First-principles data

Q: What does SG4 give for substitutional S on the P site (S$_{\mathrm{P}}$) in Ca$_{2}$Ni$_{4}$PAs$_{3}$ in No. 115 (1 out of 4)?
A: The DOS within ~0.4 eV of E$_{F}$ is 0.566 states/eV per atom.

Task: estimate the DFT-PBEsol result for a neutral Au vacancy defect (Vac$_{\mathrm{Au}}$) in ordered Ba$_{0.75}$Sr$_{0.25}$Au in No. 229 (supercell of 32 atoms).
Answer: DOS within ~0.4 eV of E$_{F}$ 0.707 states/eV per atom